Simulation summary

crystal, space group, system, method, remark, result
NbW2S4Te2, Cm, -, r²SCAN+D3(BJ), -, a 16.11 Å; cell parameter along the b axis 3.355 Å; c lattice constant 7.489 Å; density ρ 7.480 g/cm^3; mean distance to the closest neighbouring atom 2.484 Å; cell angle beta (conventional cell) 112.3 °
BaAg2InSn, Imm2, -, r²SCAN+SOC, -, atomic volume 27.3 Å³ per atom
ZnCdSi2P3As, P1, -, DFT (PBEsol), doubtful, ⟨ε_∞⟩ 11.61; directionally averaged long-wavelength refractive index 3.408
AgCuAl2Se4, I-42m, -, DFT (PBEsol), -, bulk modulus 68 GPa
Mg6Ga3Si2Ge, C2, biaxially strained by -0.8% in the (001) plane, r²SCAN+SOC, -, atomic volume 19.1 Å³ per atom
CuSiO3, Pmma, biaxially strained by +1% in the (001) plane, DFT (LDA), not the ground state, maximum site-projected spin moment 0.641 μ_B
FrKBr2, R-3m, -, HSE06+BSE, -, index of refraction n at a wavelength of 589 nm accounting for electron-hole attraction 1.826
Ti2CuPd5, I4/mmm, -, DFT (PBEsol), -, lowest optical phonon frequency at Γ (imaginary shown as negative) 86.00 cm^-1
Na2TiF6, P-31m, -, PET-MAD-S 1.6 (machine-learned potential), without LO-TO splitting, highest phonon wavenumber at q = 0 (without LO–TO splitting) 586 cm^-1
SC16 GaAs, -, "(111) in-plane biaxial strain of +2.25%, no out-of-plane cell relaxation", PBEsol+D3(BJ), -, strain energy per atom 10.87 meV per atom; ⟨σ_∥⟩ (tension positive) 3.650 GPa
ZnGa2Se2S2, C2, -, PET-OMat-S+D3(BJ) (machine-learned potential), -, bulk modulus 48 GPa
AgLiTe, Pnma, -, DFT (PBEsol), -, lowest optical phonon frequency at Γ (imaginary shown as negative) -49.47 cm^-1
Ta4GaC2As, P-6m2, -, DFT (r2SCAN), -, atomic volume 14.2 Å³ per atom
TaPt2, Cmcm, applied [001]–[100] shear of +4.5%, DFT (r2SCAN), -, calculated band-gap energy 0.00 eV
Ag4Al, Immm, at p = 5 GPa, hybrid DFT (HSE06), -, atomic volume 16.4 Å³ per atom
ordered Ga0.25Al0.75N, C2/m, at p = 8 GPa, DFT (PBEsol), -, atomic volume 8.3 Å³ per atom